compound & system & theory & remark & shortest axis of the pseudocubic unit cell [angstrom] & intermediate axis length of the pseudocubic unit cell [angstrom] & largest of the three pseudocubic cell lengths [angstrom] \\
\hline
Mg-doped monoclinic HfO$_{2}$ (P21/c) with Mg on 3.12% of cation sites and charge-compensating vacancies on 1.56% of O sites & coherent with the (111) plane of the polar phase at 0% biaxial strain, in its own most stable orientation, one SQS supercell (Hf$_{31}$MgO$_{63}$) & r²SCAN+rVV10 & not checked against measurements; the monoclinic phase is strongly distorted & 5.044 & 5.158 & 5.378 \\
Sc/Ta co-substituted Hf$_{0.5}$Zr$_{0.5}$O$_{2}$ (monoclinic, P21/c) with cation fractions of 6.25% and 6.25%, respectively & zero stress, one Hf$_{14}$Zr$_{14}$Sc$_{2}$Ta$_{2}$O$_{64}$ special quasirandom structure (SQS) & DFT-LDA & not checked against measurements & 5.054 & 5.148 & 5.215 \\
monoclinic (P21/c) HfO2 with Ba on 3.12% of the cation sites and compensating vacancies on 1.56% of the O sites & clamped to the polar phase's (111) plane at 0% biaxial strain, in its own lowest orientation, one quasi-random Hf31BaO63 cell & r²SCAN & not checked against measurements; the monoclinic phase is strongly distorted & 5.083 & 5.173 & 5.436 \\
non-polar Pbcn phase of HfO$_{2}$ with 6.25% of the cations replaced by Sc and 6.25% by Nb & zero stress, one Hf$_{28}$Sc$_{2}$Nb$_{2}$O$_{64}$ special quasirandom structure (SQS) & GGA-PBEsol & not checked against measurements & 4.891 & 5.189 & 5.711 \\